Simulation summary

r2SCAN run on Fe4Pd3Pt2 (space group C2/m) finished: formation energy per atom = -0.21 eV/atom